crystal, case, method, remark, energy of the segregated solute minus that of the solute on a substitutional site in bulk WSi2 [eV]
Ti substituting for W at the (211) twin boundary in C11b WSi2, "substituting on the most compressed W site, one solute atom per 0.85 nm²", r2SCAN meta-GGA, not checked against measurements, -0.08